Computed values

When Ti4NbCo in P4/mmm is calculated with HSE06, the theoretical bandgap energy is 0.00 eV.
We ran HISS on WHfMoO6 in P312 and found that its magnetic moment is 0.22 μ_B/atom.